At the RPBE level, GeH2 adsorbate on the clean (111) surface of copper (undissociated, 1.14 molecules/nm²) (remark: at best metastable, as a reacted form is lower in r2SCAN+rVV10) shows a min. d(Ge–Cu), adsorbate Ge to surface Cu of 2.48 Å.